[ωB97X-D3(BJ)] gaseous TiCpCl⁻, quartet, anion of: chloro(cyclopentadienyl)titanium (remark: a ground state's spin is unsure): Hirshfeld charge on Ti = -0.04 e, Hirshfeld charge of the cyclopentadienyl ligand = -0.53 e, Hirshfeld charge on Cl = -0.43 e, Ti Hirshfeld spin population = 2.47, Hirshfeld spin population of the cyclopentadienyl (Cp) group = 0.48, Cl Hirshfeld spin population = 0.04
[ωB97X-D3(BJ)] gaseous TiCp(NH2)2⁻, triplet, anion of: diamido(cyclopentadienyl)titanium: Hirshfeld charge on Ti = 0.15 e, Hirshfeld charge of the cyclopentadienyl ligand = -0.43 e, Hirshfeld charge per amido ligand = -0.37 e, Ti Hirshfeld spin population = 1.67, Hirshfeld spin population of the cyclopentadienyl (Cp) group = 0.23, integrated Hirshfeld spin density on each amido ligand = 0.05
[ωB97X-D3(BJ)] gaseous TiCl3(NHtBu)⁺, doublet, cation of: (tert-butylamido)trichlorotitanium (remark: the ion is at best metastable): Hirshfeld charge on Ti = 0.52 e, Hirshfeld partial charge on each chlorine atom = -0.02 e, Hirshfeld charge on the tert-butylamido ligand = 0.53 e, Ti Hirshfeld spin population = 0.02, Hirshfeld spin density on each chlorine atom = 0.00, Hirshfeld spin population on the tert-butylamido ligand = 0.92
[ωB97X-D3(BJ)] gaseous TiClBr⁺, doublet, cation of: bromochlorotitanium: Hirshfeld charge on Ti = 0.93 e, Hirshfeld charge on Cl = 0.00 e, Hirshfeld charge on Br = 0.06 e, Ti Hirshfeld spin population = 1.03, Cl Hirshfeld spin population = -0.01, Br Hirshfeld spin population = -0.02
[ωB97X-D3(BJ)] gaseous TiCp(NH2)3⁺, doublet, rearranged, cation of: triamido(cyclopentadienyl)titanium: Hirshfeld charge on Ti = 0.48 e, Ti Hirshfeld spin population = 0.75
[ωB97X-D3(BJ)] gaseous TiCl(NH2)3⁻, doublet, anion of: triamidochlorotitanium: Hirshfeld charge on Ti = 0.32 e, Hirshfeld charge on Cl = -0.42 e, min. Hirshfeld charge, single NH2 ligand = -0.31 e, most positive Hirshfeld fragment charge of an amido ligand = -0.29 e, Ti Hirshfeld spin population = 0.90, Cl Hirshfeld spin population = 0.03
[ωB97X-D3(BJ)] gaseous TiCl3(NSi2H6), name: trichloro(disilylamido)titanium: Hirshfeld charge on Ti = 0.46 e, lowest Hirshfeld (stockholder) charge at any one chlorine centre = -0.14 e, maximum Cl partial atomic charge (Hirshfeld) = -0.11 e, Hirshfeld charge on the disilylamido ligand = -0.06 e
[ωB97X-D3(BJ)] gaseous TiCp(OMe)3, name: (cyclopentadienyl)trimethoxotitanium: Hirshfeld charge on Ti = 0.52 e, Hirshfeld charge of the cyclopentadienyl ligand = 0.02 e, lowest Hirshfeld group charge among the methoxy ligands = -0.19 e, highest Hirshfeld charge on a methoxy ligand = -0.17 e
[ωB97X-D3(BJ)] gaseous Ti(NEtMe)3⁻, triplet, anion of: tris(ethylmethylamido)titanium: Hirshfeld charge on Ti = 0.21 e, Hirshfeld charge on each ethylmethylamido ligand = -0.40 e, Ti Hirshfeld spin population = 1.74, Hirshfeld spin population on each ethylmethylamido ligand = 0.09
[ωB97X-D3(BJ)] gaseous TiCl3I, name: trichloroiodotitanium: Hirshfeld charge on Ti = 0.36 e, Hirshfeld partial charge on each chlorine atom = -0.11 e, Hirshfeld charge on I = -0.03 e
[ωB97X-D3(BJ)] gaseous Ti(OEt)2⁻, doublet, anion of: diethoxotitanium: Hirshfeld charge on Ti = -0.18 e, Hirshfeld charge on each ethoxo ligand = -0.41 e, Ti Hirshfeld spin population = 1.03, Hirshfeld spin population on each ethoxo ligand = -0.01
[ωB97X-D3(BJ)] gaseous TiF4(py)⁺, doublet, in loosely held pieces, cation of: tetrafluoro(pyridine)titanium: Hirshfeld charge on Ti = 0.86 e, lowest Hirshfeld (stockholder) charge at any one fluorine centre = -0.22 e, maximum F partial atomic charge (Hirshfeld) = -0.18 e, Ti Hirshfeld spin population = 0.01, lowest Hirshfeld spin population on a single F atom = 0.00, maximum Hirshfeld spin population ρs(F) = 0.01